Ga2GeO5 (space group Cmcm), interstitial O
functional: r2SCAN with HSE06 band edges
transition level above valence band (+3/+2): 0.91 eV

aluminium antimonide, Ti_Al defect
functional: DD-RSH-CAM
zero phonon line (electron capture at charge 0): 0.92 eV
relaxation energy (electron capture at charge 0): 0.10 eV
mean phonon energy (electron capture at charge 0): 35 meV
emission peak if radiative (electron capture at charge 0): 0.82 eV
emission width at 300 K (electron capture at charge 0): 0.18 eV